Calculated properties

Task: estimate the r2SCAN result for TaV2 Laves phase [No. 227].
Answer: −ΔE_rxn for N2 uptake 6.07 eV per molecule and N2 uptake by weight in the first reaction step 4.1 %

Q: What does r2SCAN give for strontium nickel silicide (Sr2Ni3Si2) [No. 51]?
A: The −ΔE_rxn for N2 uptake is 4.28 eV per molecule and the N2 uptake by weight in the first reaction step is 3.4 %.